With DFT-LDA, we obtain for orthorhombic SrCaAuAl (space group Amm2, no. 38) a ΔEf of -0.5 eV per atom.